alpha-GaN, F–Li complex (F_N–Li_Ga), charge 0, Cs symmetry, local vibrational mode: the highest of 6, mostly of atoms other than the defect's Li and F
functional: RPBE at r2SCAN's lattice
remark: may lie within the host's longitudinal optical band
ω_harm (72-site cell, 1 k-point): 749 1/cm

wurtzite AlN in P6₃mc, no. 186, B–B complex (B_Al–B_Al), charge +1, C1 symmetry, local vibrational mode: the highest of 2
functional: PBEsol at r2SCAN's lattice
mode frequency (harmonic): 980 1/cm

clean (110) surface of tungsten, band of the bend of CH bonded to two C and Ru (mixed with the C-C stretch of CH bonded to two C and Ru; the 3rd highest in wavenumber of 6 such; 2 modes per cell) at the reacting site after the step RuCp2 → Ru(C5H5)* + C5H5*, supercell cross-section 1.1 nm²
functional: rev-vdW-DF2
remark: such values missed their lab check in r2SCAN+rVV10; the product may have lower forms
mean harmonic wavenumber weighted by IR intensity: 1042 1/cm

2H-WS₂, N–vacancy complex (N_S–V_S), 2H polytype, at the measured lattice, charge -1, C1 symmetry, local vibrational mode: the highest of 4, mainly a stretch of W-N
functional: HSE06
mode frequency (harmonic): 625 1/cm